{"compound": "BaPtBi", "space_group": "No. 194", "system": "(11-20) surface plane, 4.7 Å thin film", "method": "GGA-PBEsol", "calculated bandgap [eV]": 0.00}
{"compound": "chalcopyrite zinc silicon arsenide", "system": "boron substitutional on silicon, 1 in every 8 substituted", "method": "HSE06", "calculated largest eigenvalue gap in the neighborhood of the Fermi level [eV]": 1.730, "calculated HOMO-LUMO gap [eV]": 0.000, "experiment": "undoped ZnSiAs2 (chalcopyrite, I-42d): band gap 1.7 eV (298 K)"}
{"compound": "scandium(III) telluride", "space_group": "No. 70", "system": "(001) surface plane, 12.2 Å thin film", "method": "HSE06", "calculated smallest direct gap [eV]": 1.363}
{"compound": "beta-germanium(IV) nitride", "space_group": "No. 176", "system": "iridium substitutional on germanium, 1 in every 18 substituted", "method": "HSE06", "substitution energy [eV]": 4.55}
{"compound": "HfZr7N8", "space_group": "No. 187", "method": "r²SCAN+rVV10", "E_form [eV per atom]": -1.98}
{"compound": "FeCo4", "space_group": "No. 87", "system": "(110) surface plane, 13.2 Å thin film", "method": "GGA-PBEsol", "average nearest-neighbor distance [angstrom]": 2.366, "slab thickness between the outermost nuclei [angstrom]": 12.09, "shortest interatomic contact [angstrom]": 2.293}
{"compound": "Hf2Al", "space_group": "No. 194", "method": "HSE06", "E_form [eV per atom]": -0.29}
{"compound": "Mg4Ag3In", "space_group": "No. 123", "system": "thallium substitutional on indium, 1 in every 4 substituted", "method": "HSE06", "substitution energy [eV]": 0.17}